Calculated properties

At the r2SCAN level, a tantalum atom occupying a hafnium lattice site (TaHf) in ferroelectric orthorhombic hafnia (total magnetization (μB): 1 for q = -2, 0 for q = -3, metastable minimum for q = -3) (remark: one charge is never the lowest (negative U); such energies were too low in their lab check) shows a vertical photoionization energy (electron release from charge -3) of 1.60 eV and a vertical emission energy if radiative (hole capture at charge -3) of 3.34 eV.